{"formula": "TaTi₂SiC₄", "sg": "P3m1", "xc": "MACE-MPA-0 (machine-learned potential)", "remark": "without LO-TO splitting", "highest-frequency Γ mode without LO–TO splitting [1/cm]": 594}